Simulation summary

Al3AsTe3 (space group Cm)
functional: r2SCAN+rVV10
rms displacement at 298 K (Te, a): 0.105 Å
rms displacement at 298 K (Te, b): 0.118 Å
rms displacement at 298 K (Te, c): 0.105 Å

Ra2BiF8 (space group Imm2)
functional: DFT (r2SCAN)
net moment: 0.0 μB per atom